Computed values

Mo7 Nb1 (space group No. 166), neutral vacant Mo site (site 3 of 3), 32-atom simulation cell by r²SCAN+SOC → electronic DOS in a window of about ±0.4 eV centered on the Fermi energy 0.586 states/eV per atom
HfTiInAl (space group P4mm), Nb substituting for Hf, 1 in 8 by GGA-PBEsol → electronic DOS in a window of about ±0.4 eV centered on the Fermi energy 0.737 states/eV per atom
Al1 Cu1 Mg3 Pt1 Y3 (space group No. 143), neutral Pt on the Mg site, 27-atom simulation cell by HSE → electronic DOS in a window of about ±0.4 eV centered on the Fermi energy 0.573 states/eV per atom
Mg2 Ni1 Si1 (space group No. 194) by r²SCAN+rVV10 → electronic DOS in a window of about ±0.4 eV centered on the Fermi energy 0.285 states/eV per atom